When the point defect Co_Mg in rocksalt magnesium oxide (1 in 27) is calculated with mBJ, the M_tot per cell is 3 μ_B and the max. atomic spin moment m_s is 2.726 μ_B.

We ran HSEsol on the point defect V_Cr^× in Ti3Cr2C2N3 (space group R-3m) (40-atom cell) and found that its M_tot per cell is 18.22 μ_B and its max. atomic spin moment m_s is 2.536 μ_B.

When the point defect Sn_Nb in cubic double perovskite strontium aluminum niobate (1 in 4) is calculated with TM (remark: doubtful), the M_tot per cell is 0.108 μ_B and the max. atomic spin moment m_s is 0.025 μ_B.

We ran PBEsol on the point defect Fe_Nb in fergusonite lanthanum niobate (space group C2/c) (1 in 4) and found that its M_tot per cell is 3 μ_B and its max. atomic spin moment m_s is 2.020 μ_B.

When the point defect Au_Pt (site 3 of 3) in Pt3SnSeS7 (space group Cm) (16.7% Au) is calculated with r2SCAN+D3(BJ) (remark: doubtful), the M_tot per cell is 0.500 μ_B and the max. atomic spin moment m_s is 0.122 μ_B.

When Au substituting for Zn in Cd2ZnS2Se (space group Cm) (1 in 5) is calculated with LDA (remark: doubtful), the M_tot per cell is 0.486 μ_B and the max. atomic spin moment m_s is 0.114 μ_B.

We ran r²SCAN on the point defect Ni_Li in ilmenite lithium niobate (1 in 8) and found that its M_tot per cell is 1 μ_B and its max. atomic spin moment m_s is 1.397 μ_B.

We ran r²SCAN on Al substituting for Sn in ZnSnGe2O7 (space group C2) (1 in 4) and found that its M_tot per cell is 1 μ_B and its max. atomic spin moment m_s is 0.120 μ_B.

When the point defect Cd_Ag in KAg3ZrSe4 (space group P-43m) (8.33% Cd) is calculated with HSE06 (remark: doubtful), the M_tot per cell is 1 μ_B and the max. atomic spin moment m_s is 0.085 μ_B.

When the point defect I_Se (3-fold site) in Na2TaVSe4 (space group P-6m2) (1 in 16) is calculated with mTASK (remark: doubtful), the M_tot per cell is 9.062 μ_B.

When the point defect Mn_Li in lithium niobite (LiNbO2) (1 in 8) is calculated with EV93, the M_tot per cell is 4.001 μ_B and the max. atomic spin moment m_s is 4.257 μ_B.

When W substituting for V in BiVO4 (space group Pnna) (1 in 8) is calculated with r2SCAN+D3(BJ), the M_tot per cell is 1 μ_B and the max. atomic spin moment m_s is 0.402 μ_B.

We ran HSE03 on Co substituting for Fe in Ba3NbFe2O9 (space group P-3m1) (1 in 4) and found that its M_tot per cell is 17 μ_B and its max. atomic spin moment m_s is 3.948 μ_B.

We ran PBEsol on the point defect Si_N in Zr2N2Se (space group P6_3/mmc) (1 in 16) (remark: doubtful) and found that its M_tot per cell is 0.221 μ_B and its max. atomic spin moment m_s is 0.036 μ_B.

We ran r2SCAN+rVV10 on C substituting for Si in Ni2SiO4 (space group Fd-3m) (1 in 4) and found that its M_tot per cell is 16 μ_B and its max. atomic spin moment m_s is 1.670 μ_B.

We ran r²SCAN on the point defect Sb_Mn in spinel manganese dioxide (1 in 8) (remark: not the ground state) and found that its M_tot per cell is 20 μ_B and its max. atomic spin moment m_s is 2.605 μ_B.

We ran r²SCAN on the point defect V_In^× (site 6 of 6) in In6N5As (space group P3m1) (36-atom cell) (remark: doubtful: the moment doesn't fit the electron count, so bands are partly filled on this k-mesh) and found that its M_tot per cell is 1.5 μ_B and its max. atomic spin moment m_s is 0.381 μ_B.

When Cd substituting for In (site 1 of 2) in ScInO3 (space group R3) (1 in 8) is calculated with PBEsol, the M_tot per cell is 1 μ_B and the max. atomic spin moment m_s is 0.125 μ_B.

We ran r2SCAN+D3(BJ) on the point defect Ge_Al in lanthanum aluminate (space group Imma) (25% Ge) (remark: doubtful) and found that its M_tot per cell is 0.414 μ_B and its max. atomic spin moment m_s is 0.059 μ_B.

We ran PBEsol on the point defect Te_Br (site 2 of 5) in CsHf2Br9 (space group P2/c) (1 in 36) and found that its M_tot per cell is 1 μ_B and its max. atomic spin moment m_s is 0.483 μ_B.

When Sn substituting for P in AgZnPO4 (space group I-4) (1 in 5) is calculated with vdW-DF-C09, the M_tot per cell is 0.989 μ_B and the max. atomic spin moment m_s is 0.118 μ_B.

When the point defect Cu_i^× in calcium diselenite (space group C2/c) (32-atom cell) is calculated with r²SCAN, the M_tot per cell is 1 μ_B.

When a neutral Ge vacancy in GeSi2 (space group P63/mmc) (36-atom cell) is calculated with r²SCAN (remark: doubtful: the moment doesn't fit the electron count, so bands are partly filled on this k-mesh), the M_tot per cell is 0.749 μ_B and the max. atomic spin moment m_s is 0.173 μ_B.

When the point defect v_K^× in KVCl6 (space group F-43m) (32-atom cell) is calculated with r2SCAN+rVV10 (remark: doubtful), the M_tot per cell is 1 μ_B.

We ran r2SCAN+rVV10 on the point defect Mn_Co (next to 2 Si and 6 V) in VCoSi (space group R-3m) (12.5% Mn) (remark: doubtful: the moment doesn't fit the electron count, so bands are partly filled on this k-mesh) and found that its M_tot per cell is 1.255 μ_B and its max. atomic spin moment m_s is 0.374 μ_B.

When the point defect N_O in LuAlB2O6 (space group R-3) (1 in 24) is calculated with r²SCAN, the M_tot per cell is 1 μ_B and the max. atomic spin moment m_s is 0.490 μ_B.

We ran rVV10 on Cl substituting for Se (next to 1 Mo and 2 V) in MoVSe4 (space group Pmma) (1 in 16) and found that its M_tot per cell is 0.799 μ_B and its max. atomic spin moment m_s is 0.474 μ_B.

We ran PBEsol on Mn substituting for Cu in 3R β-CuCNS (space group R3m) (1 in 8) and found that its M_tot per cell is 3.999 μ_B and its max. atomic spin moment m_s is 3.329 μ_B.

When the point defect Li_i^× in MnAt2 (space group C2/m) (36-atom cell) is calculated with PBEsol (remark: doubtful), the M_tot per cell is 0.009 μ_B and the max. atomic spin moment m_s is 4.690 μ_B.

When the point defect S_Cl (site 2 of 2) in rubidium chloride (space group R3m) (7.14% S) is calculated with rMGGAC, the M_tot per cell is 0.999 μ_B.

We ran MS0 on the point defect V_Al^× (4-fold site) in Mg2InAl3O8 (space group C2/m) (28-atom cell) and found that its M_tot per cell is 3 μ_B and its max. atomic spin moment m_s is 0.667 μ_B.

We ran r²SCAN on the point defect Pd_In in wolframite-type indium niobate (1 in 4) and found that its M_tot per cell is 1 μ_B and its max. atomic spin moment m_s is 0.607 μ_B.